We ran r2SCAN+rVV10 on SrCaIBr₃ (Pc) and found that its d_h is 5.4 pC/N, its largest shear piezoelectric strain constant is 28.5 pC/N and its maximum thickness-shear electromechanical coupling coefficient k² is 7.8 %.

When RbCuSe (P6₃/mmc) is calculated with r2SCAN+rVV10 with independent particles and HSE06's gap, where absorption reaches 1 per μm, the photon energy at α = 1 × 10⁴ cm⁻¹ is 1.33 eV.

We ran PET-OMAD, Reuss's bound at 300 K (on a structure that the potential relaxed and DFT didn't) on NaCdBi (F4̄3m) and found that its bulk modulus in the Reuss approximation at room temperature computed with a machine-learned force field is 31 GPa.

When ScTiAlB2 (Amm2) is calculated with r2SCAN, the atomic volume is 12 A^3/atom.

When Yb₂ThS₄ (I4̄2d) is calculated with r2SCAN, the atomic volume is 22 A^3/atom.

When RbIO₃ (R3m) is calculated with r2SCAN+rVV10 (remark: without LO-TO splitting), the maximum zone-center phonon frequency (no LO-TO splitting) is 746 cm⁻¹.

We ran r2SCAN+rVV10 on KSbBr₂Cl₂ (P2/c) and found that its atomic volume is 32 A^3/atom.

When ordered GaSb₀.₅P₀.₅ (P4̄m2) is calculated with HSE06, the optical permittivity ε_opt is 11.50, the frequency of the softest optical mode at the Brillouin-zone center is 79 cm⁻¹ and the maximum zone-center phonon frequency with LO-TO splitting is 347 cm⁻¹.

We ran r2SCAN+rVV10 on Li2CdGeTe4 (I-42m) and found that its ΔH_f is -0.6 eV per atom.

When K₂PbCl₆ (P3̄) is calculated with r2SCAN+rVV10, the net spin moment is 0.0 μB/atom.

We ran linear response in PBEsol on La4Lu (Immm) and found that its λ is 1.41.

We ran a fit to the RPA's screening (on r2SCAN's bands) on LiH (P6₃/mmc) and found that its inverse screening length is 1.12 Å⁻¹.